Computed values

[PBEsol] Li3N (P6/mmm, No. 191): softest optical mode frequency at q = 0 (negative if unstable) = -85.08 cm-1